Compound & Space group & Theory & Result \\
\hline
Fe2NiIr & Cmmm & DFT-r2SCAN & Fe 3d projected DOS at the Fermi level (states/eV per Fe atom) 0.58; Ni 3d projected DOS at the Fermi level (states/eV per Ni atom) 0.69; Ir 5d projected DOS at the Fermi level (states/eV per Ir atom) 0.31 \\
Mg2Sc4Zr & Cmmm & DFT-r2SCAN & Sc 3d projected DOS at the Fermi level (states/eV per Sc atom) 0.94; Zr 4d projected DOS at the Fermi level (states/eV per Zr atom) 1.19 \\
Lu5Si3 & P6_3/mcm & DFT-r2SCAN & Lu 5d projected DOS at the Fermi level (states/eV per Lu atom) 0.62; Lu 4f projected DOS at the Fermi level (states/eV per Lu atom) 0.002; Si 3p projected DOS at the Fermi level (states/eV per Si atom) 0.084 \\
miassite (Rh17S15) & - & DFT-r2SCAN & Rh 4d projected DOS at the Fermi level (states/eV per Rh atom) 0.59; S 3p projected DOS at the Fermi level (states/eV per S atom) 0.23 \\
W3Al8 & C2/m & DFT-r2SCAN & W 5d projected DOS at the Fermi level (states/eV per W atom) 0.12; Al 3p projected DOS at the Fermi level (states/eV per Al atom) 0.027 \\
CrO4Zn2 & Imma & r²SCAN+U & Zn 3d projected DOS at the Fermi level (states/eV per Zn atom) 0.038; Cr 3d projected DOS at the Fermi level (states/eV per Cr atom) 0.55; O 2p projected DOS at the Fermi level (states/eV per O atom) 0.12 \\
IrSrZn3 & C2/m & DFT-r2SCAN & Sr 4d projected DOS at the Fermi level (states/eV per Sr atom) 0.67; Ir 5d projected DOS at the Fermi level (states/eV per Ir atom) 0.48; Zn 3d projected DOS at the Fermi level (states/eV per Zn atom) 0.013 \\
Sr6RhPt & P-31c & DFT-r2SCAN & Sr 4d projected DOS at the Fermi level (states/eV per Sr atom) 0.54; Rh 4d projected DOS at the Fermi level (states/eV per Rh atom) 0.14; Pt 5d projected DOS at the Fermi level (states/eV per Pt atom) 0.054 \\
IrMnSi2Y & I-4m2 & DFT-r2SCAN & Y 4d projected DOS at the Fermi level (states/eV per Y atom) 0.37; Mn 3d projected DOS at the Fermi level (states/eV per Mn atom) 0.40; Ir 5d projected DOS at the Fermi level (states/eV per Ir atom) 0.32; Si 3p projected DOS at the Fermi level (states/eV per Si atom) 0.15 \\
La2RuAl & P63cm & DFT-r2SCAN & La 5d projected DOS at the Fermi level (states/eV per La atom) 0.96; La 4f projected DOS at the Fermi level (states/eV per La atom) 0.14; Ru 4d projected DOS at the Fermi level (states/eV per Ru atom) 0.71; Al 3p projected DOS at the Fermi level (states/eV per Al atom) 0.74 \\
CrRuTi2 & P4/mmm & DFT-r2SCAN & Ti 3d projected DOS at the Fermi level (states/eV per Ti atom) 0.79; Cr 3d projected DOS at the Fermi level (states/eV per Cr atom) 1.32; Ru 4d projected DOS at the Fermi level (states/eV per Ru atom) 0.23 \\
AlGeW6 & Pm-3 & DFT-r2SCAN & W 5d projected DOS at the Fermi level (states/eV per W atom) 0.52; Al 3p projected DOS at the Fermi level (states/eV per Al atom) 0.11; Ge 4s projected DOS at the Fermi level (states/eV per Ge atom) 0.014; Ge 4p projected DOS at the Fermi level (states/eV per Ge atom) 0.10 \\
Bi3La4N2Sr2 & I4/mmm & r²SCAN+rVV10 & Sr 4d projected DOS at the Fermi level (states/eV per Sr atom) 0.065; La 5d projected DOS at the Fermi level (states/eV per La atom) 0.57; La 4f projected DOS at the Fermi level (states/eV per La atom) 0.048; Bi 6s projected DOS at the Fermi level (states/eV per Bi atom) 0.002; Bi 6p projected DOS at the Fermi level (states/eV per Bi atom) 0.10; N 2p projected DOS at the Fermi level (states/eV per N atom) 0.032 \\
Al3Sc5Zr & P6_3/mcm & DFT-r2SCAN & Sc 3d projected DOS at the Fermi level (states/eV per Sc atom) 1.12; Zr 4d projected DOS at the Fermi level (states/eV per Zr atom) 0.70; Al 3p projected DOS at the Fermi level (states/eV per Al atom) 0.21 \\
YZn11Al & C2/m & DFT-r2SCAN & Y 4d projected DOS at the Fermi level (states/eV per Y atom) 0.58; Zn 3d projected DOS at the Fermi level (states/eV per Zn atom) 0.006; Al 3p projected DOS at the Fermi level (states/eV per Al atom) 0.25 \\
AgNi4Sc & F-43m & DFT-r2SCAN & Sc 3d projected DOS at the Fermi level (states/eV per Sc atom) 0.54; Ni 3d projected DOS at the Fermi level (states/eV per Ni atom) 0.87; Ag 4d projected DOS at the Fermi level (states/eV per Ag atom) 0.038 \\
GeLa6S3Se2 & C2/m & r²SCAN+rVV10 & La 5d projected DOS at the Fermi level (states/eV per La atom) 0.55; La 4f projected DOS at the Fermi level (states/eV per La atom) 0.12; Ge 4s projected DOS at the Fermi level (states/eV per Ge atom) 0.001; Ge 4p projected DOS at the Fermi level (states/eV per Ge atom) 0.16; Se 4p projected DOS at the Fermi level (states/eV per Se atom) 0.053; S 3p projected DOS at the Fermi level (states/eV per S atom) 0.043 \\
MnSe3SnV & Cmcm & DFT-r2SCAN & Mn 3d projected DOS at the Fermi level (states/eV per Mn atom) 0.16; Sn 5s projected DOS at the Fermi level (states/eV per Sn atom) 0.056; Sn 5p projected DOS at the Fermi level (states/eV per Sn atom) 0.20; V 3d projected DOS at the Fermi level (states/eV per V atom) 1.17; Se 4p projected DOS at the Fermi level (states/eV per Se atom) 0.19 \\
N3Ti4 & Cmmm & DFT-r2SCAN & Ti 3d projected DOS at the Fermi level (states/eV per Ti atom) 0.82; N 2p projected DOS at the Fermi level (states/eV per N atom) 0.079 \\
AlPt5Sb & P4/mmm & DFT-r2SCAN & Pt 5d projected DOS at the Fermi level (states/eV per Pt atom) 0.17; Al 3p projected DOS at the Fermi level (states/eV per Al atom) 0.11; Sb 5s projected DOS at the Fermi level (states/eV per Sb atom) 0.006; Sb 5p projected DOS at the Fermi level (states/eV per Sb atom) 0.059 \\
SbSn4Te5 & I4/m & r²SCAN+rVV10 & Sn 5s projected DOS at the Fermi level (states/eV per Sn atom) 0.017; Sn 5p projected DOS at the Fermi level (states/eV per Sn atom) 0.52; Sb 5s projected DOS at the Fermi level (states/eV per Sb atom) 0.014; Sb 5p projected DOS at the Fermi level (states/eV per Sb atom) 1.48; Te 5s projected DOS at the Fermi level (states/eV per Te atom) 0.067; Te 5p projected DOS at the Fermi level (states/eV per Te atom) 0.10 \\
LaN4NiZr2 & Cmcm & DFT-r2SCAN & La 5d projected DOS at the Fermi level (states/eV per La atom) 0.078; La 4f projected DOS at the Fermi level (states/eV per La atom) 0.050; Ni 3d projected DOS at the Fermi level (states/eV per Ni atom) 0.97; Zr 4d projected DOS at the Fermi level (states/eV per Zr atom) 0.077; N 2p projected DOS at the Fermi level (states/eV per N atom) 0.16 \\
BaNiS2 & P4/nmm & DFT-r2SCAN & Ba 5d projected DOS at the Fermi level (states/eV per Ba atom) 0.057; Ni 3d projected DOS at the Fermi level (states/eV per Ni atom) 0.62; S 3p projected DOS at the Fermi level (states/eV per S atom) 0.23 \\
ordered Sr0.5Ca0.5Pt2 & F-43m & DFT-r2SCAN & Sr 4d projected DOS at the Fermi level (states/eV per Sr atom) 0.35; Ca 3d projected DOS at the Fermi level (states/eV per Ca atom) 0.23; Pt 5d projected DOS at the Fermi level (states/eV per Pt atom) 0.60 \\